Calculated properties

Task: estimate the PBE result for a sheet of Tl2HF (remark: doubtful: the cell and its end members may not have kept one structure).
Answer: mixing energy relative to isostructural TlF and TlH sheets 11.33 meV per atom